Calculated properties

Compound, Symmetry, Case, Functional, DOS near EF (about ±0.4 eV) [states/eV per atom], Strain energy Es [meV/atom], avg. in-plane stress (+ = tension) [GPa]
Mo3NbSSe7, No. 156, -0.8% biaxial strain in the (0001) plane, r2SCAN+rVV10, 0.222, 1.881, -1.839